The reaction SiHCl3(g) + H* → SiHCl2* + HCl(g) (exchange with a surface group; the two bonds swap partners) at a surface Ge atom next to Si on H-terminated Si(001)-(2×1) (2.36 nm² cell) was studied in transition-state theory on rev-vdW-DF2//r²SCAN+rVV10 (remark: not checked against measurements), where its log10 of the rate in s⁻¹ per unoccupied site for gas-phase reactant at 1 Torr crossing the barrier at 400 °C equals -8.3, its log10 of the rate in s⁻¹ per unoccupied site for gas-phase reactant at 1 Torr crossing the barrier at 600 °C equals -5.8, its log10 of the rate in s⁻¹ per unoccupied site for gas-phase reactant at 1 Torr crossing the barrier at 800 °C equals -4.2, its log10 of the rate in s⁻¹ per unoccupied site for gas-phase reactant at 1 Torr crossing the barrier at 1000 °C equals -3.1, its log10 of the rate constant in s⁻¹ from the adsorbed state at 400 °C equals 1.0 and its log10 of the rate constant in s⁻¹ from the adsorbed state at 600 °C equals 3.7.
Within transition-state theory on HSE06-D3(BJ)//r²SCAN+rVV10, the reaction Ge2H6(g) → GeH3* + GeH3* (dissociative adsorption; GeH3 goes to the Si atom and GeH3 to the P atom) at the two atoms of one dimer (bare Si and bare P) on Si(001)-(2×1):H surface, apart from the reacting sites (2.36 nm² cell) (remark: r2SCAN+rVV10 missed its lab check on barriers) is found to have a log10 of the rate in s⁻¹ per unoccupied site for gas-phase reactant at 1 Torr crossing the barrier at 400 °C of 1.3, a log10 of the rate in s⁻¹ per unoccupied site for gas-phase reactant at 1 Torr crossing the barrier at 600 °C of 1.5, a log10 of the rate in s⁻¹ per unoccupied site for gas-phase reactant at 1 Torr crossing the barrier at 800 °C of 1.7, a log10 of the rate in s⁻¹ per unoccupied site for gas-phase reactant at 1 Torr crossing the barrier at 1000 °C of 1.9, a log10 of the rate constant in s⁻¹ from the adsorbed state at 400 °C of 7.7 and a log10 of the rate constant in s⁻¹ from the adsorbed state at 600 °C of 8.8.
The etch step *Hf + *OH + HCl(g) → *Hf-Cl + H2O(g) (HCl turning OH into H2O; once the site has reacted with 1 HCl) on bare m-HfO2(-111) surface (1.31 nm² cell) was studied in transition-state theory on rev-vdW-DF2//r²SCAN+rVV10 (remark: not checked against measurements; a barrierless path may exist; the products lie above the transition state), where its base-10 logarithm of the forward rate per unoccupied site in s⁻¹, from the gas at 1 Torr, 600 °C equals 4.2, its log10 of the rate constant (s⁻¹) from the adsorbed state at 25 °C equals 10.1, its log10 of the rate constant (s⁻¹) from the adsorbed state at 250 °C equals 11.1 and its log10 of the rate constant (s⁻¹) from the adsorbed state at 600 °C equals 11.6.
The etch step (*O)3Si(OCH3) + H2O(g) → (*O)2Si(OCH3)(OH) + *OH (H2O breaking the Si-O back bond) on α-cristobalite SiO2(101) with 4.9 single silanols per nm² (1.63 nm² cell) was studied in transition-state theory on r²SCAN+rVV10 (remark: this method missed its lab check on barriers), where its log10 of the forward rate per vacant site (s⁻¹) from the gas at a reactant partial pressure of 1 Torr and 250 °C equals -8.8, its log10 of the forward rate per vacant site (s⁻¹) from the gas at a reactant partial pressure of 1 Torr and 600 °C equals -4.5, its log10 of the rate constant in s⁻¹ for reaction from the adsorbed state at 25 °C equals -16.9, its log10 of the rate constant in s⁻¹ for reaction from the adsorbed state at 250 °C equals -4.4 and its log10 of the rate constant in s⁻¹ for reaction from the adsorbed state at 600 °C equals 2.3.
The reaction Ga(CH3)3(g) + H* → Ga(CH3)2* + CH4(g) (exchange with a surface group; the two bonds swap partners) at a surface Si atom on H-terminated Si(001)-(2×1) (2.36 nm² cell) was studied in transition-state theory on HSE06-D3(BJ)//r²SCAN+rVV10 (remark: not checked against measurements), where its log10 of the gas-surface reaction rate per available site (s⁻¹) at a reactant partial pressure of 1 Torr and 400 °C equals -3.6, its log10 of the gas-surface reaction rate per available site (s⁻¹) at a reactant partial pressure of 1 Torr and 600 °C equals -2.5, its log10 of the gas-surface reaction rate per available site (s⁻¹) at a reactant partial pressure of 1 Torr and 800 °C equals -1.8, its log10 of the gas-surface reaction rate per available site (s⁻¹) at a reactant partial pressure of 1 Torr and 1000 °C equals -1.2, its log10 of the rate constant (s⁻¹) for reaction from the adsorbed state at 400 °C equals 3.9 and its log10 of the rate constant (s⁻¹) for reaction from the adsorbed state at 600 °C equals 5.7.
Within transition-state theory on RPBE//r²SCAN+rVV10, the reaction AsH3(g) → AsH2* + H* (dissociative adsorption) at neighbouring atoms of two dimers in one row (bare Ge and bare Ge) on clean Ge(001)-(2×1) surface (2.56 nm² cell) (remark: r2SCAN+rVV10 missed its lab check on barriers) is found to have a log10 of the rate in s⁻¹ per unoccupied site for gas-phase reactant at 1 Torr crossing the barrier at 300 °C of -0.5, a log10 of the rate in s⁻¹ per unoccupied site for gas-phase reactant at 1 Torr crossing the barrier at 400 °C of -0.1 and a log10 of the rate in s⁻¹ per unoccupied site for gas-phase reactant at 1 Torr crossing the barrier at 500 °C of 0.2.
The reaction N-H* + SiH3(NSi2H6) → N-SiH2(NSi2H6)* + H2 (first ligand exchange) on beta-Si3N4 (0001) surface, 6.0 NH2/nm² + 6.0 NH/nm² (1.50 nm² cell) was studied in transition-state theory on ωB97M-V//r²SCAN+rVV10 with a CCSD(T) cluster correction (remark: r2SCAN+rVV10 missed its lab check on barriers), where its log10 of the rate in s⁻¹ per unoccupied site for gas-phase reactant at 1 Torr crossing the barrier at 100 °C equals -13.1, its log10 of the rate in s⁻¹ per unoccupied site for gas-phase reactant at 1 Torr crossing the barrier at 200 °C equals -10.6, its log10 of the rate in s⁻¹ per unoccupied site for gas-phase reactant at 1 Torr crossing the barrier at 300 °C equals -8.9, its log10 of the rate in s⁻¹ per unoccupied site for gas-phase reactant at 1 Torr crossing the barrier at 400 °C equals -7.7, its log10 of the rate constant in s⁻¹ from the adsorbed state at 100 °C equals -7.4 and its log10 of the rate constant in s⁻¹ from the adsorbed state at 200 °C equals -3.6.
Within transition-state theory on HSE06-D3(BJ)//r²SCAN+rVV10, the reaction SiH4(g) → SiH3* + H* (dissociative adsorption) at the two atoms of one dimer (bare Si and bare Si) on clean Si(001)-(2×1) with one subsurface Sn atom just below the reaction site (2.36 nm² cell) (remark: r2SCAN+rVV10 missed its lab check on barriers) is found to have a log10 of the rate in s⁻¹ per unoccupied site for gas-phase reactant at 1 Torr crossing the barrier at 400 °C of 4.1, a log10 of the rate in s⁻¹ per unoccupied site for gas-phase reactant at 1 Torr crossing the barrier at 600 °C of 3.8, a log10 of the rate in s⁻¹ per unoccupied site for gas-phase reactant at 1 Torr crossing the barrier at 800 °C of 3.7, a log10 of the rate in s⁻¹ per unoccupied site for gas-phase reactant at 1 Torr crossing the barrier at 1000 °C of 3.7, a log10 of the rate constant in s⁻¹ from the adsorbed state at 400 °C of 10.3 and a log10 of the rate constant in s⁻¹ from the adsorbed state at 600 °C of 10.7.
Within transition-state theory on r²SCAN+rVV10, the reaction Al(CH3)3(g) + H* → Al(CH3)2* + CH4(g) (exchange with a surface group; the two bonds swap partners) at a surface C atom on SiC (4H polytype, (000-1) face, H-covered) (0.98 nm² cell) (remark: not checked against measurements) is found to have a log10 of the gas-surface reaction rate per available site (s⁻¹) at a reactant partial pressure of 1 Torr and 1100 °C of -3.7, a log10 of the gas-surface reaction rate per available site (s⁻¹) at a reactant partial pressure of 1 Torr and 1350 °C of -3.1, a log10 of the gas-surface reaction rate per available site (s⁻¹) at a reactant partial pressure of 1 Torr and 1600 °C of -2.6, a log10 of the rate constant (s⁻¹) for reaction from the adsorbed state at 1100 °C of 6.1 and a log10 of the rate constant (s⁻¹) for reaction from the adsorbed state at 1350 °C of 6.8.
The reaction O-TiCl3* + H2O → O-TiCl2(OH)* + HCl (co-reactant's ligand exchange; following O-H* + TiCl4 → O-TiCl3* + HCl; the grafted Ti is bonded to one O and one OH of the surface) on hydroxylated (001) surface of anatase TiO2, bearing 4.7 terminal OH groups per square nanometre (1.28 nm² cell) was studied in transition-state theory on RPBE//r²SCAN+rVV10 (remark: r2SCAN+rVV10 missed its lab check on barriers; a higher saddle may lie on the way; the barrier may be largely the molecule's release from another site), where its log10 of the rate in s⁻¹ per unoccupied site for gas-phase reactant at 1 Torr crossing the barrier at 100 °C equals -0.9, its log10 of the rate in s⁻¹ per unoccupied site for gas-phase reactant at 1 Torr crossing the barrier at 200 °C equals -0.3, its log10 of the rate in s⁻¹ per unoccupied site for gas-phase reactant at 1 Torr crossing the barrier at 300 °C equals 0.1, its log10 of the rate in s⁻¹ per unoccupied site for gas-phase reactant at 1 Torr crossing the barrier at 400 °C equals 0.4, its log10 of the rate constant in s⁻¹ from the adsorbed state at 100 °C equals 6.6 and its log10 of the rate constant in s⁻¹ from the adsorbed state at 200 °C equals 7.8.
Within transition-state theory on r²SCAN+rVV10, the reaction O-AlEt2* + H2O → O-AlEt(OH)* + C2H6 (co-reactant's ligand exchange; following O-H* + AlEt3 → O-AlEt2* + C2H6; the grafted Al is bonded to one O and one OH of the surface) on amorphous InGaZnO4 with 6.9×10¹⁴ OH/cm² (1.16 nm² cell) (remark: this method missed its lab check on barriers; one patch of a glass that a learned potential made; the reference surface relaxed to a lower form) is found to have a log10 of the rate in s⁻¹ per unoccupied site for gas-phase reactant at 1 Torr crossing the barrier at 100 °C of 3.1, a log10 of the rate in s⁻¹ per unoccupied site for gas-phase reactant at 1 Torr crossing the barrier at 200 °C of 2.6, a log10 of the rate in s⁻¹ per unoccupied site for gas-phase reactant at 1 Torr crossing the barrier at 300 °C of 2.4, a log10 of the rate in s⁻¹ per unoccupied site for gas-phase reactant at 1 Torr crossing the barrier at 400 °C of 2.2, a log10 of the rate constant in s⁻¹ from the adsorbed state at 100 °C of 4.1 and a log10 of the rate constant in s⁻¹ from the adsorbed state at 200 °C of 5.8.
Within transition-state theory on ωB97M-V//r²SCAN+rVV10, the ligand transfer O* + SOCl2 → O-SOCl* + Cl*, which hands Cl to a top In atom (originally bonded to 5 O) on bare bixbyite In2O3(111) (1.78 nm² cell) (remark: not checked against measurements; the barrier may be largely the molecule's release from another site; the ligand ends on another atom) is found to have a base-10 logarithm of the forward rate per unoccupied site in s⁻¹, from the gas at 1 Torr, 150 °C of 3.2, a base-10 logarithm of the forward rate per unoccupied site in s⁻¹, from the gas at 1 Torr, 250 °C of 2.7, a base-10 logarithm of the forward rate per unoccupied site in s⁻¹, from the gas at 1 Torr, 350 °C of 2.5, a log10 of the rate constant (s⁻¹) from the adsorbed state at 150 °C of 3.8, a log10 of the rate constant (s⁻¹) from the adsorbed state at 250 °C of 5.6 and a log10 of the rate constant (s⁻¹) from the adsorbed state at 350 °C of 6.8.
Within transition-state theory on rev-vdW-DF2//r²SCAN+rVV10, the reaction SiH4(g) + H* → SiH3* + H2(g) (exchange with a surface group; the molecule's H atom bonds to the surface group's H atom, and the rest of the molecule stays on the surface) at a surface P atom on H:In0.5Ga0.5P(001)-2×2 (one H on each dimer, 1.28 nm² cell) (remark: not checked against measurements; one random arrangement of the alloy) is found to have a log10 of the rate in s⁻¹ per unoccupied site for gas-phase reactant at 1 Torr crossing the barrier at 400 °C of -7.9, a log10 of the rate in s⁻¹ per unoccupied site for gas-phase reactant at 1 Torr crossing the barrier at 550 °C of -6.0, a log10 of the rate in s⁻¹ per unoccupied site for gas-phase reactant at 1 Torr crossing the barrier at 700 °C of -4.6, a log10 of the rate constant in s⁻¹ from the adsorbed state at 400 °C of -0.8 and a log10 of the rate constant in s⁻¹ from the adsorbed state at 550 °C of 1.3.